DFT results

According to DFT-r2SCAN, Al3ZnPt4Y2 in #115 has a states at the Fermi level per eV per atom of its element (Y 4d) of 0.79, a states at the Fermi level per eV per atom of its element (Pt 5d) of 0.20, a states at the Fermi level per eV per atom of its element (Zn 3d) of 0.014 and a states at the Fermi level per eV per atom of its element (Al 3p) of 0.46.
At the DFT-r2SCAN level, AgBiTeO6 in P-31c shows an absorption of a small sphere in water (400 to 700 nm) of 6.1 μm²/μm³ and an absorption of a small sphere in water (700 to 1350 nm) of 7.7 μm²/μm³.
According to DFT-r2SCAN, NiFe in #12 has a reflectance (450 nm) of 57 %, a reflectance (550 nm) of 60 %, a reflectance (633 nm) of 64 % and a reflectance (650 nm) of 64 %.
According to DFT-r2SCAN, FeMoY in #166 has a mean Bader basin volume (Y) of 15.4 Å³, a mean Bader basin volume (Mo) of 21.7 Å³ and a mean Bader basin volume (Fe) of 17.9 Å³.